DFT results

compound & system & method & remark & average E_seg per solute atom with respect to the preferred site in bulk Cu, negative if bound [eV] \\
\hline
C at the asymmetric grain boundary (Σ75, 52.2°, (3 -4 0)/(2 -11 10)) in face-centered cubic Cu & lowest arrangement found, 8.34 solute atoms per nm² & RPBE & not checked against measurements; the solute changed the boundary's structure; a lower structure may exist & -1.27 \\